| crystal | symmetry | method | reflectivity (450 nm) [%] | reflectivity (550 nm) [%] | reflectivity (633 nm) [%] | reflectivity (650 nm) [%] |
|---|---|---|---|---|---|---|
| Y2W3Si4 | P21/c | r2SCAN | 46 | 47 | 50 | 50 |
| SrMgZn2Ga | Imm2 | r2SCAN | 58 | 55 | 58 | 58 |
| orthorhombic La₃SbP₂ | Immm, no. 71 | r2SCAN+rVV10 | 34 | 32 | 34 | 35 |
| orthorhombic NH₄InI₃ | Pmm2, no. 25 | r2SCAN+rVV10 | 15 | 12 | 9 | 8 |
| orthorhombic TiW₂Si₆ | C222, no. 21 | r2SCAN | 51 | 52 | 51 | 51 |
| tetragonal CaLa₂Ag₃ | P4/mmm, no. 123 | r2SCAN | 42 | 52 | 55 | 56 |
| tetragonal Zn₅Ga₃ | I-4m2, no. 119 | r2SCAN | 88 | 82 | 84 | 85 |
| orthorhombic Sc₄AuCSb | Cmcm, no. 63 | r2SCAN | 43 | 44 | 40 | 40 |
| tetragonal MgNbNi₆ | P4/mmm, no. 123 | r2SCAN | 62 | 64 | 68 | 68 |
| SrPtZn2 | R3m | r2SCAN | 46 | 61 | 65 | 65 |
| tetragonal ScVRh₄Ga₂ | P4/mmm, no. 123 | r2SCAN | 43 | 48 | 52 | 52 |
| monoclinic Sr₂CaYS₄ | P2/m, no. 10 | r2SCAN | 10 | 6 | 3 | 2 |
| rhombohedral LaPd₄In₃ | R-3m, no. 166 | r2SCAN | 39 | 51 | 68 | 69 |
| orthorhombic SrCa₄Pd | Immm, no. 71 | r2SCAN | 54 | 67 | 73 | 75 |
| tetragonal Hf₂TiAgN | P4/mmm, no. 123 | r2SCAN | 49 | 50 | 50 | 50 |
| LiDyGe | P-62m | r2SCAN | 53 | 49 | 50 | 50 |